First-principles data

Within DD-RSH-CAM, a Cl<sub>S</sub> center in stibnite antimony sulfide (No. 62) (on the 4c site with 3 Sb neighbours at a mean 2.75 Å) is found to have a distance from the Cl atom to its nearest neighbour, Sb (charge +1) of 2.74 Å, a displacement of the Cl atom from the lattice site (charge +1) of 0.05 Å, a distance from the Cl atom to its nearest neighbour, Sb (charge -1) of 2.50 Å and a displacement of the Cl atom from the lattice site (charge -1) of 0.16 Å. A Cl<sub>i</sub> center in orthorhombic antimony triselenide was studied in hybrid DFT (HSE06) (remark: the guest may have taken a host atom's site), where its distance from the Cl atom to its nearest neighbour, Sb (charge +3) equals 2.54 Å and its distance from the Cl atom to its nearest neighbour, Sb (charge +1) equals 2.56 Å.